Computed values

Compound & Symmetry & Theory & m$_e$* [mₑ] \\
\hline
orthorhombic TiSiO$_4$ (titanium orthosilicate) & Cmmm & DFT (PBE) & 0.84 \\
tetragonal SrO$_2$ (strontium peroxide) & I4/mmm & DFT (PBEsol) & 0.59 \\